DFT results

Within r2SCAN+rVV10, a surface Mg atom (bonded to 5 O, and to Cl of the adsorbate; 0.1 Å above the adsorbate-free surface's top heavy atom; one of 4 alike) beside intact adsorbed SiCl4 on clean MgO(100) (coverage 0.71 per nm²) (remark: a bond of the surface opens) is found to have a shortest bond length Mg-O of 2.01 Å, a longest bond length Mg-O of 2.29 Å and a bond length Mg-Cl (to the adsorbate) of 2.63 Å.